Simulation summary

According to LDA, the rhombohedral YTaC2 (10-10) surface [R-3m, No. 166] (thickness t = 3.8 Å) has a mean distance to the closest neighbouring atom of 1.946 Å, a film thickness (nucleus to nucleus) of 3.396 Å and a shortest nearest-neighbor distance of 1.574 Å.
According to PBE+D3(BJ), a freestanding sheet of rhombohedral InGaS2 [R3m, No. 160] (1-layer slab) has a mean distance to the closest neighbouring atom of 2.445 Å, a separation of the outermost nuclei along the surface normal of 4.945 Å and a cell length a of 3.724 Å.
At the GGA-PBEsol level, the orthorhombic PtNiGeSi (100) surface [Pmn21, No. 31] (thickness t = 7.0 Å) shows a mean distance to the closest neighbouring atom of 2.329 Å, a film thickness (nucleus to nucleus) of 5.621 Å and a shortest nearest-neighbor distance of 2.221 Å.
At the GGA-PBE level, the CaF2-type AuIn2 (111) surface (thickness t = 3.9 Å) shows a mean distance to the closest neighbouring atom of 2.837 Å, a film thickness (nucleus to nucleus) of 1.552 Å and a shortest nearest-neighbor distance of 2.837 Å.
According to GGA-PBEsol, the (11-20) surface of InBNSb [P3m1] (3.6 Å film) has a mean distance to the closest neighbouring atom of 1.776 Å, a film thickness (nucleus to nucleus) of 2.767 Å and a shortest nearest-neighbor distance of 1.374 Å.
According to GGA-PBE, the (010) surface of FeB-type LaSi [Pnma] (8.0 Å film) has a mean distance to the closest neighbouring atom of 2.765 Å, a film thickness (nucleus to nucleus) of 6.189 Å and a shortest nearest-neighbor distance of 2.387 Å.
According to PBE+D3(BJ), a sheet of epsilon-InSe [P-6m2] (2 layers) has a mean distance to the closest neighbouring atom of 2.662 Å, a separation of the outermost nuclei along the surface normal of 13.70 Å and a mean interlayer spacing ⟨d⟩ of 8.322 Å.
According to GGA-PBE, the orthorhombic PtNiAl2 (100) surface [Pmn21, No. 31] (thickness t = 8.3 Å) has a mean distance to the closest neighbouring atom of 2.495 Å, a film thickness (nucleus to nucleus) of 6.200 Å and a shortest nearest-neighbor distance of 2.458 Å.
According to GGA-PBEsol, the (11-20) surface of Zr2NC [R-3m] (6.5 Å film) has a mean distance to the closest neighbouring atom of 2.152 Å, a film thickness (nucleus to nucleus) of 4.801 Å and a shortest nearest-neighbor distance of 2.137 Å.
According to GGA-PBEsol, the (0001) surface of Rh3Si2 [P-3m1] (10.1 Å film) has a mean distance to the closest neighbouring atom of 2.393 Å, a film thickness (nucleus to nucleus) of 8.115 Å and a shortest nearest-neighbor distance of 2.350 Å.
According to GGA-PBE, the (11-20) surface of B2AlP2As [P3m1] (5.2 Å film) has a mean distance to the closest neighbouring atom of 2.019 Å, a film thickness (nucleus to nucleus) of 4.334 Å and a shortest nearest-neighbor distance of 1.913 Å.
At the GGA-PBE level, the (100) face of orthorhombic sodium tantalate (NaTaO3) [Cmcm, No. 63] (thickness t = 7.2 Å) shows a mean distance to the closest neighbouring atom of 1.980 Å, a film thickness (nucleus to nucleus) of 6.479 Å and a shortest nearest-neighbor distance of 1.833 Å.
At the GGA-PBEsol level, the (110) face of cubic yttrium platinum antimonide (YPtSb) [F-43m, No. 216] (thickness t = 9.2 Å) shows a mean distance to the closest neighbouring atom of 2.736 Å, a film thickness (nucleus to nucleus) of 7.156 Å and a shortest nearest-neighbor distance of 2.665 Å.
At the PBE+D3(BJ) level, a sheet of LaNbN2Cl2 [R3m] (2 layers) shows a mean distance to the closest neighbouring atom of 2.321 Å, a separation of the outermost nuclei along the surface normal of 15.58 Å and a mean interlayer spacing ⟨d⟩ of 9.223 Å.
At the GGA-PBEsol level, the (010) surface of In3AlGaP5 [Cm] (8.1 Å film) shows a mean distance to the closest neighbouring atom of 2.401 Å, a film thickness (nucleus to nucleus) of 6.557 Å and a shortest nearest-neighbor distance of 2.322 Å.
At the GGA-PBEsol level, the orthorhombic Pb2SeTe (110) surface [Pmc21, No. 26] (thickness t = 6.3 Å) shows a mean distance to the closest neighbouring atom of 2.903 Å, a film thickness (nucleus to nucleus) of 3.351 Å and a shortest nearest-neighbor distance of 2.785 Å.